Task: estimate the hybrid DFT (HSE06) result for Eu2GeS4 (space group P2_1, #4).
Answer: theoretical band gap 2.03 eV